DFT results

Compound & Symmetry & Case & Functional & Result \\
\hline
VNbLaSi$_{2}$C & P4/mmm & at a pressure of 10 GPa & DFT-r2SCAN & mean density of states in a window of roughly ±0.4 eV centred on E$_{F}$ 0.509 states/eV per atom \\
intermetallic Co$_{4}$ZnGa$_{3}$ & P4/mmm & - & PET-OMat-S (machine-learned potential) & formation energy per atom -0.22 eV atom⁻¹ \\